Computed values

1. layer of atomic H on the Rh(111) surface, 10.6 hydrogen atoms per square nanometer: r2SCAN+rVV10 on rescaled rev-vdW-DF2 geometries (remark: the same calculation in rev-vdW-DF2 missed its lab check on pure metals; the slab may have a lower magnetic state) mean adsorption energy per H atom (H taken from gaseous ½ H2, negative if exothermic) -0.59 eV
2. a layer of atomic H on the Mo(110) surface, 10.7 H atoms/nm²: r2SCAN+rVV10 on rescaled rev-vdW-DF2 geometries (remark: the same calculation in rev-vdW-DF2 missed its lab check on pure metals) mean adsorption energy per H atom (H taken from gaseous ½ H2, negative if exothermic) -0.80 eV